[HSE12s] intermetallic Hf4Fe3Ir (P4/mmm, No. 123) (remark: doubtful): spin polarization around the Fermi energy = -23.53 %